Within r²SCAN, a Zn atom (bonded to 4 O; 2.56 Å from the defect) at interstitial H (charge -1; as H on metal; nearest metals Ga at 1.7 Å, Zn at 1.8 Å, Zn at 2.6 Å, In at 3.0 Å and Ga at 3.1 Å) in amorphous phase of InGaZnO$_{4}$ (270 K/ps quench) (remark: not checked against measurements; a learned potential made the glass; usually not the lowest form at this charge; without the cell's charged background, about 0.2 eV higher per unit of positive charge; with the core hole its sign may differ) is found to have an initial-state Zn 1s core-level binding energy shift relative to the Zn average in the defect-free film of -0.07 eV and an initial-state contribution to the Zn 1s binding energy shift, referenced to the same atom with no defect present of -0.13 eV.